DFT results

PBEsol run on gallium arsenide (space group F-43m, no. 216), ordered alloy with Ge substituting for 1 of 8 Ga atoms, neutral Ga7GeAs8 supercell, space group F-43m, uniaxial tension along [111], all other stress components relaxed finished: true stress σ at a tensile strain of 1% = 0.78 GPa, true stress σ at a tensile strain of 2.5% = 2.20 GPa, true stress σ at a tensile strain of 5% = 4.56 GPa, true stress σ at a tensile strain of 7.5% = 6.79 GPa, true stress σ at a tensile strain of 10% = 8.75 GPa, true stress σ at a tensile strain of 12.5% = 10.3 GPa
PBEsol run on Mo (space group Im-3m), in tension along [100], other stresses relaxed finished: true stress σ at a tensile strain of 1% = 4.03 GPa, true stress σ at a tensile strain of 2.5% = 9.65 GPa, true stress σ at a tensile strain of 5% = 17.7 GPa, true stress σ at a tensile strain of 7.5% = 24.0 GPa, true stress σ at a tensile strain of 10% = 28.4 GPa, true stress σ at a tensile strain of 11.2% = 29.6 GPa
PBEsol run on indium phosphide (space group F-43m, no. 216), tensile axis ∥ [110], all other σ_ij = 0 finished: true stress σ at a tensile strain of 15% = 9.22 GPa, true stress σ at a tensile strain of 17.5% = 9.95 GPa, true stress σ at a tensile strain of 20% = 10.3 GPa, true stress σ at a tensile strain of 21.2% = 10.2 GPa, true stress σ at a tensile strain of 22.5% = 9.76 GPa